Computed values

formula; case; method; remark; coverage-induced shift of the transition-state energy from its clean-surface value, both relative to the gas phase [eV]
SiH2Cl2* → SiHCl2* + H* on F-precovered, Si-terminated TaSi2(10-12) (15.7 F/nm²); 1.53 nm² cell; r2SCAN+rVV10//rev-vdW-DF2; "the same calculation in rev-vdW-DF2 missed its lab check on clean surfaces' barriers; the layer has a lower arrangement that the search missed; the surface itself rearranges; counts from the reactant's rearranged layer; the search may have missed a lower arrangement of the layer; may include a further rebuilding of the surface; it binds differently on the clean surface"; 2.27